First-principles data

According to HSE06, triclinic TaWS3Te in P1, #1 has a N(E) within ~0.4 eV of E_F of 0.330 states/eV per atom. According to r2SCAN, the (110) surface of MgScZrIr in F-43m (4.7 Å film) has a computed electronic band gap of 0.00 eV. At the r²SCAN+SOC level, tetragonal Zr3Au2In in P4/mmm, #123 shows a N(E) within ~0.4 eV of E_F of 0.853 states/eV per atom. At the r2SCAN level, the (100) surface plane of orthorhombic GeS2 in Fdd2, #43 (11.9 Å film) (remark: doubtful: the cells may differ in a second way, such as a distortion that only some of them made, so their differences needn't come from the stated change) shows a computed electronic band gap of 2.05 eV. As measured, bulk GeS2 (phase not stated) has a band gap of 3.4 eV. According to PBEsol, hexagonal Co2PdNi in P-6m2, #187 has a N(E) within ~0.4 eV of E_F of 1.135 states/eV per atom, a spin polarization P close to the Fermi level of -66.79 % and a max. atomic spin moment m_s of 1.803 μ_B. At the HSE06 level, the (100) surface of V5Al3 in I4/mmm (9.1 Å film) (remark: doubtful: it includes the strain energy of another functional's geometry) shows a surface energy per unit area of 2.18 J m-2. At the PET-MAD-S 1.6 (machine-learned potential) level, Al4Te3SSe2 in Cm shows a Voigt–Reuss–Hill shear modulus of 9.91 GPa, a polycrystalline Young's modulus (Hill) of 25.87 GPa, a max. Γ phonon freq. (computed cell) of 449.1 cm-1, an E_mix (ref. Al2S2Se and Al2Te2Se, both I41md) of 10.98 meV atom⁻¹, a polycrystalline Poisson's ratio ν (Hill average) of 0.305 and a polycrystalline longitudinal sound velocity of 3.154 km s⁻¹. According to r2SCAN, Si substituting for Sb (site 2 of 4) in Ga2Al3AsSb4 in P1 (1 in 12) has a unit-cell edge length a of 4.248 Å, a unit-cell parameter b of 6.033 Å, a c lattice constant of 11.31 Å, an average distance from the dopant site to its 4 nearest neighbors of 2.445 Å and a change in average atomic volume of -1.736 %. At the TASK level, a sheet of SiSTe in P21/c (2 layers) shows an EA of 2.85 eV. According to LDA, Ge substituting for P in NaScP2S6 in Fdd2 (25% Ge) (remark: doubtful) has a net spin magnetic moment per cell of 0.280 μ_B and a max. atomic spin moment m_s of 0.031 μ_B. According to SevenNet-0 (machine-learned potential), Nb5CoRu5Pt in Imm2 (remark: doubtful: it relaxed to a cell whose proportions differ from the given one's by over 8%) has a Voigt–Reuss–Hill shear modulus of 22.97 GPa, a polycrystalline Young's modulus (Hill) of 66.23 GPa, a max. Γ phonon freq. (computed cell) of 187.6 cm-1, an E_mix (ref. Nb5Ru6Pt and Nb5Co6Pt, both Immm) of 3.786 meV atom⁻¹, a polycrystalline Poisson's ratio ν (Hill average) of 0.442 and a polycrystalline longitudinal sound velocity of 4.513 km s⁻¹. According to HSE06, neutral interstitial iridium (Ir_i) in tetragonal La2Ir4Sn3Ge in P-4m2, #115 (30-atom cell, from the pure elements) (remark: doubtful: it includes the strain energy of another functional's geometry) has a defect formation enthalpy ΔH_f of 0.90 eV. According to LAK, a bismuth-on-titanium substitution (Bi_Ti) in AlB2-type TiB2 (1 in 8) has a N(E) within ~0.4 eV of E_F of 0.212 states/eV per atom. According to r²SCAN+rVV10, the (110) surface plane of cubic Y2RuNi in Fm-3m, #225 (4.7 Å film) has a computed electronic band gap of 0.00 eV. According to HSE06, a (110) surface slab of VO2 (about 13 Å thick, with Se for the outermost O) has a N(E) within ~0.2 eV of E_F of 0.074 states/eV per atom, a spin polarization P close to the Fermi level of 77.04 % and a max. atomic spin moment m_s of 1.176 μ_B. At the r2SCAN level, orthorhombic V6CrOsRu4 in Immm, #71 shows a bulk elastic modulus of 274 GPa. At the MS1 level, the (110) surface plane of tetragonal Ti2ZnAl in P4/mmm, #123 (7.9 Å film) shows a work function of 3.97 eV. At the PBEsol+DMFT level, a neutral missing sulfur atom (v_S) (site 6 of 8) in trigonal Hf2ZrTiS8 in P3m1, #156 (36-atom cell) shows a max. long-lived d moment (PM state) of 0.386 μ_B and a largest instantaneous d-electron local moment of 1.480 μ_B. According to r2SCAN, tetragonal CuGa2PS2 in I-4m2, #119 has a Voigt–Reuss–Hill shear modulus of 43.75 GPa, a polycrystalline Young's modulus (Hill) of 112.2 GPa, an elastic tensor component C11 of 158.2 GPa, an elastic tensor component C12 of 35.22 GPa, an elastic tensor component C13 of 66.11 GPa and an elastic tensor component C33 of 121.7 GPa. At the PBEsol level, CuTi2Sb3 in P-4m2 shows a N(E) within ~0.4 eV of E_F of 0.718 states/eV per atom. At the PBEsol level, the (010) surface of Rb2SrSn2Se4 in C2/m (4.2 Å film) shows a computed electronic band gap of 1.23 eV. According to LDA, orthorhombic Cu2Te in Cmcm, #63 (remark: doubtful: it includes the strain energy of another functional's geometry) has a ΔH_f of 0.17 eV atom⁻¹. Experiment gives Cu2Te (phase not stated) a formation enthalpy of -10 kcal/mol (298 K). At the PBEsol level, Tl substituting for Cd in UCdO4 in R-3m (1 in 4) shows a unit-cell edge length a of 3.802 Å, a c lattice constant of 18.25 Å, an average distance from the dopant site to its 8 nearest neighbors of 2.503 Å and a change in average atomic volume of 2.276 %. According to r2SCAN, triclinic Hf2Ta3Mo3C8 in P1, #1 has a unit-cell edge length a of 3.143 Å, a unit-cell parameter b of 7.122 Å and a c lattice constant of 8.354 Å.